Simulation summary

compound  symmetry  method  remark  net spin moment [Bohr magnetons per atom]
Ta2NiO4Se2  Pm  r²SCAN+rVV10  the magnetic order is undecided  0.05